compound & space group & functional & remark & formation energy [eV/atom] \\
\hline
In$_2$GaAlN$_4$ & R3m, No. 160 & DFT-HSE06 & - & -0.4 \\
YMoB$_4$ & P6/mmm, No. 191 & DFT-HSE06 & doubtful: it includes the strain energy of another functional's geometry & -0.5 \\
Sr$_2$Pt$_2$Sn & Immm, No. 71 & DFT-r2SCAN & - & -0.9 \\
Pb$_4$Hg$_2$Se$_4$TeS & Cm, No. 8 & DFT-PBEsol & - & -0.3 \\
YHfAu4 & P4/mmm & DFT-HSE06 & doubtful: it includes the strain energy of another functional's geometry & -0.7 \\
CrCuSi2Te6 & R3 & r2SCAN+D3(BJ) & - & -0.1 \\
KBSiS$_4$ & I-4, No. 82 & LAK & doubtful: it includes the strain energy of another functional's geometry & -0.8 \\
CsCaLaBr6 & P312 & DFT-HSE06 & doubtful: it includes the strain energy of another functional's geometry & -2.2 \\
TaRhIrAl & Pmmm & DFT-PBEsol & - & -0.6 \\
Mg$_2$CdHgZnTe$_5$ & Cm, No. 8 & DFT (LDA) & - & -0.5 \\
MgZr2Cu & P4mm & rSCAN & doubtful: it includes the strain energy of another functional's geometry & -0.1 \\
CaPtO3 & Cmcm & TPSS & doubtful: it includes the strain energy of another functional's geometry & -1.6 \\
KLi$_2$Sb & R3m, No. 160 & BLYP & - & -0.7 \\
Hf$_4$Si$_2$CN & P-3m1, No. 164 & DFT-PBEsol & - & -1.0 \\
AuCu$_4$ & I4/m, No. 87 & SCAN+rVV10 & doubtful: it includes the strain energy of another functional's geometry & -0.1 \\
TiGe$_2$O$_6$ & P-31m, No. 162 & r2SCAN+rVV10 & - & -2.3 \\
ZrPd$_2$Sn & P6$_3$/mmc, No. 194 & optB86b-vdW & - & -0.7 \\
Ba$_4$CoCuAg$_2$N$_2$ & I4/mmm, No. 139 & r2SCAN+rVV10 & - & -0.3 \\
Ti6InBi & P-6m2 & MACE-MPA-0 (machine-learned potential) & - & -0.1 \\
Ti$_2$Zr$_3$WC$_3$ & P3m1, No. 156 & DFT-r2SCAN & - & -0.6 \\
Ba$_2$AgSb & R3m, No. 160 & SCAN & - & -0.7 \\
Mg3ZnS2SeTe & Pm & DFT-r2SCAN & - & -1.3 \\
Zn$_5$Si & P-62m, No. 189 & DFT-PBEsol & - & 0.1 \\
Hg$_3$Al$_3$S$_3$IBr$_2$ & P31m, No. 157 & PET-OMat-S+D3(BJ) (machine-learned potential) & - & -0.8 \\